Computed values

At the r2SCAN meta-GGA level, HfCoP (space group Pnma) shows an imaginary dielectric function ε<sub>2</sub> (interband only) at 0.5 eV of 28, an imaginary dielectric function ε<sub>2</sub> (interband only) at 0.75 eV of 26, an imaginary dielectric function ε<sub>2</sub> (interband only) at 1 eV of 28, an imaginary dielectric function ε<sub>2</sub> (interband only) at 1.25 eV of 34, an imaginary dielectric function ε<sub>2</sub> (interband only) at 1.5 eV of 30 and an imaginary dielectric function ε<sub>2</sub> (interband only) at 2 eV of 24.